Simulation summary

Task: estimate the PBEsol on HSE06 geometries result for Cr replacing Al in α-Al2O3 (space group R-3c, no. 167) (charge -2, spin 5/2, about C3 symmetry, nucleus: O with 3 Al at 1.78 to 1.87 Å, 2.5 Å from the atom with the most spin, mean of 3 alike).
Answer: isotropic ¹⁷O HFCC -10.8 MHz, ¹⁷O anisotropic HFCC A_aniso (A∥ = A_iso + 2A_aniso) -1.16 MHz, e²qQ/h for ¹⁷O 2.80 MHz and local spin population from Voronoi analysis 0.054 electrons